Computed values

HSE run on ScAuS2 (R-3m) finished: calculated band gap = 2.07 eV
r²SCAN run on Ta3HfO6 (R-3) finished: theoretical density = 9.77 g/cm³, formation energy with respect to competing phases = 3 meV atom⁻¹, cohesion energy = 7.59 eV/atom
GGA-PBEsol run on CuTi3 (Pm-3n), (310) surface plane finished: work function Φ = 3.75 eV
AMSET without the carriers' screening of phonons (r2SCAN's bands fitted to HSE06's, with spin-orbit coupling) run on Bi3LaBa3 (R3c), temperature: 900, bands: hse06, carriers: holes, doping: 19 finished: μ_p at 900 K from AMSET = 43 cm2/V·s, μ_h (AMSET, 900 K, second-best axis) = 42 cm2/V·s, relative contribution of polar optical phonons to hole scattering in the pure crystal at 900 K = 98 %, hole POP scattering rate at 900 K (undoped crystal) = 156.9 per ps, hole mobility at p = 10¹⁹ cm⁻³ and 900 K (AMSET) = 40 cm2/V·s, p-type conductivity at p = 10¹⁹ cm⁻³ and 900 K (AMSET) = 84 S/cm
GW (G₀W₀@r2SCAN) run on AuBiO3 (Pbcm), start: r²SCAN finished: calculated band gap = 1.91 eV
HSEsol, of the electrons alone, at long wavelengths run on Ga4GeS4 (Pa-3) finished: index of refraction = 2.689, optical birefringence = 0.000
r²SCAN run on Co2CaSi2 (I4/mmm) finished: formation enthalpy = -0.55 eV/atom
r²SCAN run on W3MoAl4B4 (Pmm2), (001) surface finished: E_surf = 2.06 J/m2
r2SCAN, without spin-orbit coupling, over all directions run on ZnAg2SiO4 (P21/c) finished: electron effective mass = 0.43 m_e
HSE run on Sn2MgO5 (Cc) finished: formation enthalpy = -1.93 eV/atom
Boltzmann equation in PET-MAD, on a structure that the potential relaxed and DFT didn't run on AgGaSi2As4 (I-4), temperature: 300, grain: 50 finished: off-diagonal fraction κ_OD/κ_L at 300 K (phonon Boltzmann transport, MLFF) = 1.10 %, fractional four-phonon scattering rate Γ_4/Γ_tot of heat-carrying phonons at 300 K from the Boltzmann transport equation (BTE) using an ML interatomic potential = 15.9 %, phonon MFP at 50% of cumulative κ_L at 300 K from the Boltzmann transport equation with an MLIP = 81.6 nm, κ_lat (a axis, 300 K, MLIP-BTE) = 7.84 W/m-K, κ_L along b at 300 K (BTE, MLIP) = 7.84 W/m-K, κ_L,c(300 K) from MLIP + phonon BTE = 5.41 W/m-K
r²SCAN run on Zr2CN (R-3m) finished: volume per atom = 12.6 Å³ per atom